Computed values

r²SCAN+rVV10 with HSE06 band edges run on cubic PbSe (100)/cubic PbS (100) heterojunction finished: valence band offset of PbSe with respect to PbS = 0.00569 eV, conduction band offset of PbSe with respect to PbS = -0.127 eV
r²SCAN+rVV10 with HSE06 band edges run on P-3m1 MgI2(0001) on P-3m1 MgCl2(0001) finished: valence band offset of MgI2 with respect to MgCl2 = 2.26 eV, conduction band offset of MgI2 with respect to MgCl2 = -0.603 eV
r²SCAN+rVV10 with HSE06 band edges run on cubic Ge (100)/hexagonal CuScO2 (11-20) heterojunction finished: valence band offset of Ge with respect to CuScO2 = 1.69 eV, conduction band offset of Ge with respect to CuScO2 = -1.29 eV
r²SCAN+rVV10 run on Fm-3m Ag(100) on P42/nmc ZrO2(001) (remark: this method failed a lab check: work of separation) finished: separation work = 0.641 J m-2